Calculated properties

Pt (Fm-3m, no. 225), at 10 GPa by WC → density of states within about 0.2 eV of the Fermi level 1.710 states/eV per atom, mean Fermi velocity 4.492 10⁵ m/s, Drude plasma energy (mean over directions) 9.091 eV, resistivity times mean free path, ρλ (mean over directions) 3.396 10⁻¹⁶ Ω m² [expt.: Pt (Fm-3m) at ambient pressure: plasma energy 5.1 eV]
marcasite-type FeSe2 (Pnnm, no. 58), ε_biax = +1.2% in the (100) plane by GW (G₀W₀@PBE) → computed smallest direct gap 0.809 eV
Ta2Si (P-3m1, no. 164) by DFT (r2SCAN) → resistivity times mean free path, ρλ (in the basal plane) 16.06 10⁻¹⁶ Ω m², resistivity times mean free path, ρλ (along c) 25.17 10⁻¹⁶ Ω m²
cubic LaH2, at 5 GPa by DFT-PBEsol → electron-phonon coupling constant λ 0.200, electrons' mean free path at 300 K 11.00 nm
CaCAs2 (R-3m) by DFT-PBEsol (remark: doubtful) → mean electronic relative permittivity 11.26, long-wavelength refractive index (mean over directions) 3.355
cubic ZnSe, [111] axis strained uniaxially by +2% by HSE06@PBE → computed smallest direct gap 2.275 eV [expt.: unstrained ZnSe (zincblende, F-43m): band gap 2.7 eV (298 K)]
Ti3Ru2 (I4/mmm, no. 139) by DFT-PBEsol (remark: without LO-TO splitting) → highest zone-center phonon frequency 331 cm⁻¹
KF (Fm-3m), -1.5% biaxial strain in the (001) plane by WC → computed band gap 6.4 eV [expt.: unstrained KF (Fm-3m): band gap 10.9 eV]